At the MACE-MPA-0 (machine-learned potential) level, hexagonal BaPd₂Ga [P6₃/mmc] shows a formation energy of -0.66 eV atom⁻¹.
According to HSE, the (10-10) surface of Sr2Ag3In6 [P-62m] (14.6 Å film) has an E_vac − E_F of 3.33 eV.
According to r²SCAN+rVV10, tetragonal WPt₅Zn₄(110) surface [P4/mmm] (3.9 Å thin film) has a DOS within ~0.2 eV of E_F of 0.596 states/eV per atom.
According to HSE06+D3(BJ), a substitutional As impurity at the Se site (As_Se) (site 1 of 4) in monoclinic TiZr₂TaSe₈ [C2/m] (1 out of 16) has a substitution energy E_sub of 1.18 eV.
At the HSE level, a neutral Ca-on-Y antisite (Ca_Y) in monoclinic CaYAgS₃ [P2₁/m] (24-atom host supercell, chemical potentials taken from the elemental phases) (remark: doubtful: it includes the strain energy of another functional's geometry) shows a defect formation energy of 2.32 eV.
At the r²SCAN level, Sc4AgCu2Ga [R-3m] shows a cell parameter a of 4.681 Å, a c lattice constant of 23.01 Å, a mass density of 5.527 g/cm³, a nearest-neighbor distance averaged over all atoms of 2.849 Å and a separation of the closest pair of atoms of 2.842 Å.
At the DFT-LDA level, Zn substituting for Ti in half-Heusler TiPtGe [F-43m] (1 in 8) (remark: doubtful: it includes the strain energy of another functional's geometry) shows a substitution energy E_sub of 2.48 eV.
According to r²SCAN+D3(BJ), a neutral Se vacancy defect (Vac_Se) (site 3 of 3) in monoclinic Sc₆SnSe₅ [C2/m] (36-atom host supercell, chemical potentials taken from the elemental phases) (remark: doubtful: it includes the strain energy of another functional's geometry) has a defect formation energy of 4.42 eV.
According to GGA-PBEsol, Hf4IrAu [P4/mmm] has a lowest optical-branch frequency at the BZ center (negative for an imaginary mode) of 64.60 cm^-1.
According to r²SCAN+D3(BJ), a neutral S vacancy (next to 2 Sb and 1 Y) in K2YSbS4 [P2/m] (32-atom cell, from the pure elements) has a defect formation energy of 3.05 eV.
According to HSE06+D3(BJ), a neutral S-on-Ga antisite (S_Ga) (site 1 of 2) in trigonal In₂GaSe₂S [P3m1] (supercell of 36 atoms) (remark: doubtful: the moment doesn't fit the electron count, so bands are partly filled on this k-mesh) has a theoretical largest gap near E_F of 0.959 eV, a theoretical energy gap between occupied and unoccupied states of 0.000 eV, a net spin magnetisation per cell of 0.500 μ_B and a largest on-site spin moment of 0.199 μ_B.
At the r²SCAN level, a substitutional Pd impurity at the Cu site (Pd_Cu) in cubic Ca₄Cu [Pm3̄m] (1 out of 8) shows a DOS within ~0.4 eV of E_F of 0.921 states/eV per atom.
At the GGA-PBEsol level, the (010) surface of V2Se3 [Cm] (10.3 Å film) shows a net magnetization of 0.20 Bohr magnetons per atom.
At the PET-OMat-S (machine-learned potential) level, a neutral S vacancy (next to 3 Be and 1 Zn) in Be2Zn3S3Se2 [R3m] (40-atom cell, from the pure elements) shows a defect formation energy of 4.21 eV.
According to HSE, tetragonal SrCd₂Ge₂ [I4/mmm] has a DOS within ~0.2 eV of E_F of 0.339 states/eV per atom.
At the rev-vdW-DF2 level, monoclinic SbNbSe₄ [C2/m] shows a formation energy of -0.49 eV atom⁻¹.
According to GGA-PBEsol, the (11-20) surface of MoAs [P-6m2] (6.6 Å film) has an E_vac − E_F of 4.58 eV.
According to vdW-DF-cx, a neutral Rh vacancy defect (Vac_Rh) in hexagonal Rh₆BSn₄ [P6₃/mmc] (44-atom host supercell, chemical potentials taken from the elemental phases) (remark: doubtful: it includes the strain energy of another functional's geometry) has a defect formation energy of 1.31 eV.
At the r²SCAN+SOC level, In substituting for Ag in Ba2AgZn4Ge3 [P-4m2] (1 in 4) shows a DOS within ~0.4 eV of E_F of 0.294 states/eV per atom.
At the MEAM (force field) level, trigonal Fe₇Co₂ [P3̄m1] shows a c44 of 69.72 GPa, a Poisson's ratio (Voigt–Reuss–Hill average) of 0.316, a polycrystalline longitudinal sound velocity of 6.116 km s⁻¹, an aggregate shear-wave velocity V_S of 3.174 km s⁻¹ and a Debye temperature derived from elastic moduli of 466.7 K.
At the r²SCAN+rVV10 level, trigonal KFeMo₂O₈(101̄0) surface [P3̄m1] (4.9 Å thin film) (remark: doubtful: it includes the strain energy of another functional's geometry) shows a surface energy of 2.01 J/m².
According to r²SCANh, As substituting for N in AgNCO [P21/m] (1 in 8) has a theoretical largest gap near E_F of 3.578 eV and a theoretical energy gap between occupied and unoccupied states of 3.578 eV.
At the GGA-PBEsol level, cubic TmAl₃(111) surface [Pm3̄m] (4.8 Å thin film) shows a nearest-neighbor distance averaged over all atoms of 2.826 Å, a distance between the top and bottom atomic planes of the slab of 3.310 Å and a separation of the closest pair of atoms of 2.765 Å.
At the PET-OMAD-S (machine-learned potential) level, tetragonal MgNb₂Ir₃ [P4/mmm] shows a shear modulus (VRH average) of 76.09 GPa, a Hill-averaged Young's modulus of 202.7 GPa, a c11 of 319.7 GPa, a c12 of 109.5 GPa, a c13 of 173.4 GPa and a c33 of 255.4 GPa.